Ru$_{2}$Si (space group Pnma, No. 62), neutral Ru vacancy (site 2 of 2), supercell of 24 atoms; DFT-PBEsol; average outward displacement of the defect's nearest neighbors: -0.051 Å; maximum host-atom displacement: 0.234 Å
GeSb$_{2}$S$_{2}$Te$_{2}$ (space group R3m, No. 160), neutral Sb vacancy (site 1 of 2), supercell of 28 atoms; rVV10; average outward displacement of the defect's nearest neighbors: 0.016 Å; maximum host-atom displacement: 0.321 Å
Ga$_{3}$P$_{2}$As (space group P1, No. 1), neutral P vacancy (site 1 of 4), supercell of 24 atoms; DFT-PBEsol; average outward displacement of the defect's nearest neighbors: -0.163 Å; maximum host-atom displacement: 0.601 Å
spinel hafnium(IV) nitride, neutral N vacancy, supercell of 28 atoms; DFT-PBEsol; average outward displacement of the defect's nearest neighbors: 0.065 Å; maximum host-atom displacement: 0.100 Å
ordered In$_{0.2}$Ga$_{0.4}$Al$_{0.4}$As (space group Cm, No. 8), neutral As vacancy (next to 1 Ga and 3 In), supercell of 30 atoms; DFT-PBEsol; average outward displacement of the defect's nearest neighbors: -0.325 Å; maximum host-atom displacement: 0.515 Å
Si$_{6}$Ge$_{3}$CSn$_{2}$ (space group P1, No. 1), neutral Ge vacancy (next to 1 C), supercell of 36 atoms; DFT-PBEsol (remark: doubtful: the result may have an error that comes from the set-up or the analysis); average outward displacement of the defect's nearest neighbors: 0.432 Å
ordered AlTe$_{0.5}$Se$_{0.5}$ (space group R3m, No. 160), neutral Al vacancy (next to 1 Al and 3 Te), supercell of 28 atoms; PBE+D3(BJ); average outward displacement of the defect's nearest neighbors: -0.665 Å; maximum host-atom displacement: 1.055 Å
ordered Ge$_{1.5}$Si$_{1.5}$N$_{4}$ (space group Pm, No. 6), neutral Ge vacancy (site 2 of 3), supercell of 28 atoms; DFT-PBEsol; average outward displacement of the defect's nearest neighbors: 0.038 Å; maximum host-atom displacement: 0.200 Å
ordered Sn$_{0.5}$Ge$_{0.5}$S$_{0.25}$Se$_{0.75}$ (space group Pm, No. 6), neutral Se vacancy (site 3 of 6), supercell of 32 atoms; r2SCAN+rVV10; average outward displacement of the defect's nearest neighbors: -0.370 Å; maximum host-atom displacement: 0.579 Å
Ti$_{5}$Ge$_{3}$ (space group P6$_{3}$/mcm, No. 193), neutral Ti vacancy (8-fold site), supercell of 32 atoms; DFT-PBEsol; average outward displacement of the defect's nearest neighbors: -0.064 Å; maximum host-atom displacement: 0.094 Å
ordered LiTa$_{0.5}$Nb$_{0.5}$O$_{3}$ (space group R3, No. 146), neutral Nb-on-Li antisite defect (site 2 of 2), supercell of 40 atoms; DFT (r2SCAN); average outward displacement of the defect's nearest neighbors: 0.007 Å; maximum host-atom displacement: 0.234 Å
FeIr$_{3}$ (space group Pm$\bar{3}$m, No. 221), neutral Ir vacancy, supercell of 32 atoms; DFT-PBEsol (remark: doubtful); average outward displacement of the defect's nearest neighbors: -0.017 Å; maximum host-atom displacement: 0.030 Å
Cu6SeS5 (space group P3m1), neutral Cu vacancy (site 1 of 6), 36-atom cell; DFT-PBEsol; average outward displacement of the defect's nearest neighbors: 0.024 Å; maximum host-atom displacement: 0.229 Å
ilmenite-type manganese metastannate, neutral O vacancy, supercell of 40 atoms; DFT (r2SCAN); average outward displacement of the defect's nearest neighbors: 0.009 Å; maximum host-atom displacement: 0.264 Å
Cd2SSe (space group P3m1), neutral Se vacancy (site 1 of 2), 32-atom cell; DFT-PBEsol; average outward displacement of the defect's nearest neighbors: -0.308 Å; maximum host-atom displacement: 0.774 Å
ordered Cd$_{0.4}$Zn$_{0.6}$S$_{0.6}$Te$_{0.4}$ (space group R3m, No. 160), neutral S vacancy (site 2 of 3), supercell of 30 atoms; DFT (r2SCAN); average outward displacement of the defect's nearest neighbors: -0.329 Å; maximum host-atom displacement: 0.488 Å
Hf3Zr2C2N3 (space group Cm), neutral Hf vacancy (site 3 of 3), 30-atom cell; DFT-PBE; average outward displacement of the defect's nearest neighbors: 0.128 Å; maximum host-atom displacement: 0.147 Å
Li2VAlO4 (space group Pmmn), neutral V-on-Li antisite, 32-atom cell; DFT-PBEsol; average outward displacement of the defect's nearest neighbors: 0.006 Å; maximum host-atom displacement: 0.139 Å
defect chalcopyrite cadmium gallium telluride, neutral Cd vacancy, supercell of 35 atoms; DFT-PBE; average outward displacement of the defect's nearest neighbors: -0.308 Å; maximum host-atom displacement: 0.345 Å
ScIn$_{2}$AlO$_{6}$ (space group R3, No. 146), neutral In vacancy (site 1 of 2), supercell of 40 atoms; DFT-PBEsol; average outward displacement of the defect's nearest neighbors: 0.191 Å; maximum host-atom displacement: 0.374 Å
Mg2Cd3Te5 (space group Cm), neutral Te vacancy (site 2 of 5), 30-atom cell; DFT (r2SCAN); average outward displacement of the defect's nearest neighbors: -0.287 Å; maximum host-atom displacement: 1.113 Å
L12 Au3Ag (space group Pm-3m), neutral Au vacancy, 32-atom cell; DFT (r2SCAN); average outward displacement of the defect's nearest neighbors: -0.050 Å; maximum host-atom displacement: 0.066 Å
InCuGa$_{2}$O$_{4}$ (space group P$\bar{6}$m2, No. 187), neutral In-on-Cu antisite defect, supercell of 32 atoms; DFT-PBEsol; average outward displacement of the defect's nearest neighbors: 0.227 Å; maximum host-atom displacement: 0.230 Å
Ga$_{2}$NAs (space group P$\bar{4}$m2, No. 115), neutral Ga-on-As antisite defect, supercell of 32 atoms; DFT-PBEsol; average outward displacement of the defect's nearest neighbors: 0.075 Å; maximum host-atom displacement: 0.308 Å